AgY5 (space group C2/m); r2SCAN meta-GGA; stiffness matrix element C46 -4.0 GPa
lanthanum pentaphosphate (space group P1); r2SCAN meta-GGA; enthalpy of formation -2.54 eV atom⁻¹
GeNdPd2 (space group Pnma); r2SCAN meta-GGA; real part of the dielectric function at 633 nm -0.19; ε2 at 633 nm 23
InPd7 (space group Fm-3m); r2SCAN meta-GGA; computed Eg 0.00 eV